HSE06@PBE run on In3GaSe4 (P21/m) finished: computed electronic band gap = 1.03 eV
r²SCAN run on Cu4SrAs2(10-10) surface (R-3m), 4.9-Å-thick slab (remark: doubtful: it includes the strain energy of another functional's geometry) finished: surface energy per unit area = 1.06 J/m²
rSCAN run on SiGe (R-3m), (11-20) surface, 5.9 Å film, hydrogen-capped finished: VBM depth below vacuum = 4.92 eV
TPSS run on Hg2Cd4S5Te (P1), neutral native S interstitial (S_i), 24-atom supercell, elemental reference states (remark: doubtful: it includes the strain energy of another functional's geometry) finished: ΔEf = 1.12 eV
r²SCAN run on zinc germanium phosphide (P-4m2) finished: lattice constant a = 3.804 Å, unit cell dimension c = 5.479 Å
MACE-MPA-0+D3(BJ) (machine-learned potential) run on SnGeO4 (P21/c), (001) surface, 5.1 Å film finished: surface energy per unit area = 1.47 J/m²
rev-vdW-DF2 run on Ga2AsBr (R3m), S substituting for Br, under -0.5% of biaxial strain in the (0001) plane (on the ordered crystal's own axes), 14.3% S finished: lattice constant a = 4.024 Å, unit cell dimension c = 23.44 Å, average distance from the dopant site to its 3 nearest neighbors = 2.413 Å, relative change in volume per atom = -2.418 %
r²SCAN run on MoSiC2 (P63mc), N-for-C substitution (NC) (next to 3 Mo and 1 Si), 1-in-16 replacement finished: lattice constant a = 3.097 Å, unit cell dimension c = 11.14 Å, average distance from the dopant site to its 4 nearest neighbors = 1.995 Å, relative change in volume per atom = -0.623 %